Calculated properties

| Compound | Method | Remark | Result |
|---|---|---|---|
| orthorhombic YSi(001)/tetragonal Cu₂ZnGeS₄(001) stack | r2SCAN+rVV10 with HSE06 band edges | this method failed a lab check: a barrier's change between two metals on one substrate | electron barrier 0.663 eV; hole barrier 0.998 eV |
| face-centered cubic Au(111) on an orthorhombic CaTiO₃(100) substrate | r2SCAN+rVV10 | this method failed a lab check: work of separation | work of separation 0.717 J/m² |